{"compound": "Be₄CdZn₃S₈", "space_group": "No. 156", "method": "PET-MAD-S 1.6 (machine-learned potential)", "c44 [GPa]": 33.36, "Poisson's ratio (Hill)": 0.285, "longitudinal sound velocity v_l (polycrystalline) [km s⁻¹]": 6.139, "transverse acoustic velocity v_T in polycrystalline form [km s⁻¹]": 3.367, "Debye temperature (elastic) [K]": 429.6}
{"compound": "IrRhCdIn", "space_group": "No. 216", "method": "LDA+SOC", "c44 [GPa]": 111.7, "Poisson's ratio (Hill)": 0.340, "longitudinal sound velocity v_l (polycrystalline) [km s⁻¹]": 4.636, "transverse acoustic velocity v_T in polycrystalline form [km s⁻¹]": 2.283, "Debye temperature (elastic) [K]": 304.5}
{"compound": "Mg₂Hg₄STe₅", "space_group": "No. 156", "method": "PET-OMAD-S (machine-learned potential)", "c44 [GPa]": 9.30, "Poisson's ratio (Hill)": 0.375, "longitudinal sound velocity v_l (polycrystalline) [km s⁻¹]": 2.901, "transverse acoustic velocity v_T in polycrystalline form [km s⁻¹]": 1.298, "Debye temperature (elastic) [K]": 136.6}
{"compound": "BaCaAuBi", "space_group": "No. 216", "method": "PBEsol", "c44 [GPa]": 6.82, "Poisson's ratio (Hill)": 0.365, "longitudinal sound velocity v_l (polycrystalline) [km s⁻¹]": 2.670, "transverse acoustic velocity v_T in polycrystalline form [km s⁻¹]": 1.232, "Debye temperature (elastic) [K]": 132.3}
{"compound": "KLaSSe", "space_group": "No. 160", "method": "PET-OMat-S (machine-learned potential)", "c44 [GPa]": 17.96, "Poisson's ratio (Hill)": 0.252, "longitudinal sound velocity v_l (polycrystalline) [km s⁻¹]": 3.964, "transverse acoustic velocity v_T in polycrystalline form [km s⁻¹]": 2.284, "Debye temperature (elastic) [K]": 240.0}
{"compound": "MgHfIrAl", "space_group": "No. 216", "method": "PBEsol", "c44 [GPa]": 103.5, "Poisson's ratio (Hill)": 0.335}
{"compound": "Rb₅CuSbAs", "space_group": "No. 160", "method": "PET-MAD-S 1.6 (machine-learned potential)", "c44 [GPa]": 5.66, "Poisson's ratio (Hill)": 0.300}
{"compound": "Ga₅AlPAs₅", "space_group": "No. 156", "method": "PET-OMat-S (machine-learned potential)", "c44 [GPa]": 33.73, "Poisson's ratio (Hill)": 0.237, "Vickers hardness H_V from an empirical formula [GPa]": 6.030, "longitudinal sound velocity v_l (polycrystalline) [km s⁻¹]": 4.995, "transverse acoustic velocity v_T in polycrystalline form [km s⁻¹]": 2.931, "Debye temperature (elastic) [K]": 338.9}